{"compound": "HfRuP", "space_group": "P-62m", "system": "(0001) surface, sites: 2", "method": "RPA, on RPBE's structures", "RPA adsorption energy of CO [eV]": -2.80}
{"compound": "Co2Si", "space_group": "Pnma", "system": "(013) surface", "method": "RPBE", "energy of hydrogen adsorption with the revised Perdew–Burke–Ernzerhof (RPBE) functional [eV]": -0.59, "OH adsorption energy (RPBE) [eV]": -0.18, "RPBE adsorption energy of H relative to that of OH [eV]": -0.41}
{"compound": "Ca3V2O8 (calcium vanadium oxide)", "space_group": "C2/m", "method": "r2SCAN", "calculated density [g/cm^3]": 3.46, "energy relative to competing phases [meV per atom]": 0, "cohesive energy [eV/atom]": 6.02, "expt.": "Ca3V2O8 (II, trigonal, R3c): density 3.177 g/cm³ (X-ray)"}
{"compound": "Ba1 Mg2 O8 P2", "space_group": "P-3", "method": "r2SCAN", "shear modulus G [GPa]": 25, "elastic modulus [GPa]": 68}